Calculated properties

Formula, Case, Method, Remark, Result
clean Ru(0001), "triisobutylaluminium adsorbed on a full inhibitor layer of (dimethylamino)trimethylsilane (bound by SiMe3(NMe2) → SiC5H14N* + ½ H2; 1.9 per nm²), less one molecule per cell,, surface cell area 1.57 nm²", r²SCAN+rVV10, -, minimum Al(molecule)–Ru(surface) distance 2.63 angstrom; z-position of the precursor Al relative to the top heavy atom of the undisturbed layer -2.4 angstrom
clean Cu(111), "reaction [C4H9S]* + Ru(C6H6)(chd) → [C4H9S]Ru(C6H6)* + chd (Ru(C6H6)(chd) = (benzene)(1,3-cyclohexadiene)ruthenium) at a full inhibitor layer of butanethiol (bound by BuSH → C4H9S* + ½ H2; 6.1 per nm²), less one molecule per cell,, 1.48 nm² slab cell, gas phase at 10 Pa", transition-state theory on rev-vdW-DF2//r²SCAN+rVV10, "not checked against measurements; from a constrained structure, not a true saddle; its electronic state is in doubt; the final products' energy is unknown; with estimated vibrations", "log₁₀ of the net reaction rate per surface site (s⁻¹) at 150 °C, side reactions ignored -47.5; log₁₀ of the net reaction rate per surface site (s⁻¹) at 250 °C, side reactions ignored -38.5; log₁₀ of the net reaction rate per surface site (s⁻¹) at 350 °C, side reactions ignored -32.4"
wurtzite CoO(0001) with 5.7 bridging OH per nm² (a model of cobalt's native oxide), "reaction HfCp2Me2 → Hf(C5H5)2Me* + Me* (HfCp2Me2 = bis(cyclopentadienyl)dimethylhafnium), 1.40 nm² cell", optB88-vdW//r²SCAN+rVV10, r2SCAN+rVV10 missed its lab check on barriers; a lower path may exist; this method nearly closes the oxide's gap, "activation barrier from the adsorbed state 0.29 eV; transition-state level, with the zero of energy at the separated reactants -0.58 eV"
a-HfO2 with an OH site density of 6.7 sites/nm², "reaction C3H4F3S* → C3H3F3 + S* + H* at a full inhibitor layer of CF3C2H4SH (bound by CF3C2H4SH + OH* → C3H4SF3* + H2O; 3.3 per nm²), surface cell area 1.19 nm²", transition-state theory on r²SCAN+rVV10, this method missed its lab check on layers' densities and losses; one patch of a glass that a learned potential made; with estimated vibrations, log10 of the forward Arrhenius prefactor in s⁻¹ at 250 °C 12.7; base-10 logarithm of the forward rate constant in s⁻¹ at 250 °C -4.3
clean (100) surface of TiN, "reaction [C11H19O2]* + Mo(CO)6 → [C11H19O2]Mo(CO)5* + CO at a full inhibitor layer of 2,2,6,6-tetramethyl-3,5-heptanedione (enol) (bound by Hthd → C11H19O2* + ½ H2; 1.7 per nm²), less one molecule per cell,, surface cell area 1.78 nm²", r²SCAN+rVV10, "not checked against measurements; a lower path may exist; from a constrained structure, not a true saddle; its electronic state is in doubt", "transition-state level, with the zero of energy at the separated reactants 2.24 eV; activation barrier from the adsorbed state 3.91 eV"
a-SiO2 with an OH site density of 4.1 sites/nm², "reaction O-H* + CCTBA → O-Co2(CO)6(C6H10·H)* (CCTBA = dicobalt hexacarbonyl tert-butylacetylene) at a full inhibitor layer of (dimethylamino)trimethylsilane (bound by SiMe3(NMe2) + H* → SiC3H9* + C2H7N; 2.8 per nm²), less one molecule per cell,, surface cell area 1.45 nm²", optB88-vdW//r²SCAN+rVV10, not checked against measurements; one patch of a glass that a learned potential made; the slab has a lower form, adsorbed-product state energy with respect to the isolated reactants 0.74 eV
bare W(110), "reaction [C4H9S]* + SiH2I2 → I* + [C4H9S]SiH2I* at a full inhibitor layer of butanethiol (bound by BuSH → C4H9S* + ½ H2; 6.1 per nm²), less one molecule per cell,, 1.48 nm² cell, gas at 10 Pa", transition-state theory on rev-vdW-DF2//r²SCAN+rVV10, "not checked against measurements; a product has no bond to the surface, and might desorb; from a constrained structure, not a true saddle; other bonds change too; the reference layer relaxed to a lower form; the top may be a constrained point on the way into the layer; with estimated vibrations", log10(k_rev/s⁻¹) at 400 °C -3.6
"Cu2O(100) surface bearing 5.6 bridging OH groups per nm², representing the native oxide of copper", "reaction Ru(cymene)(chd) → C16H21Ru* + H* (by C-H scission, and then H2O leaves to the gas, taking the surface's OH with it; Ru(cymene)(chd) = (1,3-cyclohexadiene)(p-cymene)ruthenium), surface cell area 1.43 nm²", r²SCAN+rVV10, -, "Bader atomic charge of the Cu atom taking part in the reaction, at the transition state 0.52 e; Bader atomic charge of the O atom taking part in the reaction, at the transition state -1.17 e; Bader atomic charge of the C atom taking part in the reaction, at the transition state -0.46 e; Bader atomic charge of the H atom taking part in the reaction, at the transition state 0.44 e"